First-principles data

ScInNb2S8 (P2) | HSE06 (remark: doubtful: the cell and its end members may not have kept one structure) | ΔE_mix vs. P2/c ScNbS4 and P2/c InNbS4: 4.161 meV atom⁻¹